Calculated properties

HSE06 ΔSCF on r2SCAN geometries gives an In atom (with a share of the trapped electrons; neighbours O at 2.07, 2.10, 2.13 and 2.15 Å; nearest metal In at 3.05 Å; 4.56 Å from the defect) at interstitial H (charge -1; as a hydroxyl; nearest metals Ga at 2.4 Å, Ga at 2.5 Å, Zn at 2.5 Å, Zn at 2.7 Å and In at 2.9 Å) in a-InGaZnO<sub>4</sub> (low density, 5.53 g/cc) (remark: not checked against measurements; a learned potential made the glass; metals trap two of the electrons, and in HSE06 such forms are almost never as stable as charge +1; includes a lasting rearrangement of the glass; without the cell's charged background, about 0.2 eV higher per unit of positive charge) a core-level In 3d binding-energy shift (relative to its element's mean in the defect-free film) of -0.12 eV.